First-principles data

B4CaNb (P6/mmm), (11-20)-oriented surface, slab thickness = 9.3 Å by HSE12s → density of states within about 0.2 eV of the Fermi level 0.286 states/eV per atom
Ga3AlP3As (Pmm2) by M05 → calculated widest gap near the Fermi level 2.949 eV, calculated gap between filled and empty levels 2.949 eV
Co8NbTa2W (P3m1), neutral Co vacancy (VCo) (site 4 of 4), 36-atom cell, chemical potentials of the pure elements by r2SCAN+rVV10 (remark: doubtful: it includes the strain energy of another functional's geometry) → formation energy 2.11 eV
Ti4CoAg (P4/mmm) by MACE-MPA-0 (machine-learned potential) → bulk modulus 142 GPa
Si7C (Cm), B substituting for C (site 1 of 2), 25% B by GGA-PBEsol → density of states within about 0.4 eV of the Fermi level 0.110 states/eV per atom
TiNb2Co8Al (Fmm2) by SevenNet-0 (machine-learned potential) → volume 12.3 Å³/atom
TaV5W6 (Immm), (001)-oriented surface, slab thickness = 13.0 Å by HSE (remark: doubtful: it includes the strain energy of another functional's geometry) → surface energy 3.36 J/m2
B3Mn5 (Fmmm), neutral B vacancy (VB) (9-fold site), 32-atom host supercell by r²SCAN → largest shift of a host atom 0.067 Å
Ta5Zn (P2/m) by r²SCAN → volume 17.4 Å³/atom
Sc6Ge2PTe3 (C2/m) by r²SCAN → formation energy -1.34 eV/atom
B1 CZr, Pb on the Zr site (PbZr), 1 out of 16 by SCAN+rVV10 (remark: doubtful: it includes the strain energy of another functional's geometry) → substitution energy 8.05 eV
MgCd3SSe3 (Cm) by PET-MAD-S 1.6 (machine-learned potential) → lowest optical phonon at the zone centre (negative if imaginary) 40.39 cm⁻¹
AgAl3Sc4 (Pmmm) by r²SCAN → lattice constant a 3.398 Å, lattice constant b 4.788 Å, lattice constant c 9.597 Å
Ru3Ta (P6_3/mmc), (0001)-oriented surface, slab thickness = 4.3 Å by PBEsol+DMFT → largest lasting moment of a d shell in the paramagnet 0.154 μB, largest instantaneous moment of a d shell 1.574 μB, mass enhancement of the quasiparticles 1.156
Al7Co2GaIr4Rh2 (R-3m), far configuration by r²SCAN (remark: doubtful) → density of states within about 0.4 eV of the Fermi level 0.363 states/eV per atom
MoTi (Pmmn), (100)-oriented surface, slab thickness = 4.4 Å by HSE → calculated band gap 0.00 eV
Ag2Cu2Pd5Sn3 (Imm2) by HSE → calculated band gap 0.00 eV
Br3CsZn (C2/m) by GGA-PBEsol → bulk modulus 9 GPa
MgPbSSe (P-6m2), (11-20)-oriented surface, slab thickness = 10.0 Å by GGA-PBEsol → electron affinity 4.11 eV
NiSiTa (Pnma), (100)-oriented surface, slab thickness = 9.2 Å by r²SCAN → density of states within about 0.2 eV of the Fermi level 0.826 states/eV per atom
B2Ta3, thin (101)-oriented layer, roughly 9 Å in thickness, outermost Ta sites occupied by Hf by r²SCAN → work function 3.56 eV
PbFe2P4O14 (P-1) by PBEsol+DMFT (remark: not the ground state) → largest lasting moment of a d shell in the paramagnet 4.725 μB, largest instantaneous moment of a d shell 4.750 μB
AlHf2Pt2Sb (I-42d), (110)-oriented surface, slab thickness = 8.8 Å by GGA-PBEsol → surface energy 1.95 J/m2
Al3In4P5Sb2 (Cm), neutral Al vacancy (VAl) (site 3 of 3), 42-atom cell, chemical potentials of the pure elements by SevenNet-l3i5 (machine-learned potential) → formation energy 2.42 eV